Calculated properties

AM05 predicts that MgZr₃N (Pm3̄m, No. 221) has a V/N of 18 Å^3/atom.

PBEsol gives Li₂TlGaSe₄ (Ama2, No. 40) an E_f of -0.7 eV/atom.

PBEsol gives IrNi₅ (Cmmm, No. 65) (remark: doubtful) a magnetic moment of 0.5 μ_B/atom.

HSE06 predicts that NbCu₂Co (P4/mmm, No. 123) has a wavenumber of the lowest-lying optical phonon at the Brillouin zone centre (negative if imaginary) of 102.6 cm^-1.

r2SCAN gives Ti₄N₃ (I4/mmm, No. 139) (5 GPa) a V/N of 11 Å^3/atom.

PBEsol predicts that V₂NiAl₂B₂ (Cmmm, No. 65) ((001) plane strained biaxially by -3%) has a computed band gap of 0.0 eV.

rVV10 gives Sn3Te4 (R-3m) (+0.75% biaxial strain in the (0001) plane) an electronic DOS in a window of about ±0.2 eV centered on the Fermi energy of 0.361 states/eV per atom, an E(ε) − E(0) of 0.736 meV per atom and a mean in-plane normal stress in the tension-positive convention of 0.442 GPa.

AM05 gives CsRbSrH₄ (Cmcm, No. 63) an E_f of -0.4 eV/atom.

r²SCAN+D3(BJ) gives C₁₀H₁₈Br₂N₄S₂Sn (P1̄, No. 2) a wavenumber of the lowest-lying optical phonon at the Brillouin zone centre (negative if imaginary) of 36.65 cm^-1.

MACE-MPA-0 (machine-learned potential) predicts that Ag2CuSbTe4 (I-42m) has an E_f of -0.1 eV/atom.

rVV10 gives Sn₃Pb (I4̄2d, No. 122) an E_f of 0.1 eV/atom.

PBEsol gives HfV₂WO₁₀ (P4, No. 75) (2.5 GPa) a V/N of 13 Å^3/atom.